DFT results

[RPBE] bulk diffusion of Bi in Cu (remark: the same calculation in r2SCAN missed its lab check): energy barrier for migration of the pair formed by Bi on a Cu site and a Cu vacancy = 0.78 eV